First-principles data

Compound  Case  Method  Remark  Gibbs energy of reaction Δ_rG (25 °C, by-product as a free gas, all partial pressures 1 bar) [eV]  Gibbs energy of reaction Δ_rG (400 °C, by-product as a free gas, all partial pressures 1 bar) [eV]  Gibbs energy of reaction Δ_rG (900 °C, by-product as a free gas, all partial pressures 1 bar) [eV]
Si27C18O45H54 model of porous organosilicate glass (SiCOH) with two methyls for every three silicon atoms  reaction Si-CH3 + H2 → Si-H + CH4 of one molecule with one Si-CH3 bond, at one 1.84 Å Si–C linkage selected for a low-energy saddle point, target Si bonded to 3 O and 1 C, leaving C to 3 H and 1 Si, with Si–C–X angles of 109°, 111° and 112°  r2SCAN+rVV10  this method missed its lab check on reaction energies; the glass is a bond-switching model  0.05  -0.01  -0.01